Simulation summary

According to MACE-MPA-0 (machine-learned potential), a neutral zinc vacancy in SrZnC2N4 in P2_1/m (supercell size: 32 atoms, reference: pure elements) has a defect formation enthalpy ΔHf of 3.3 eV.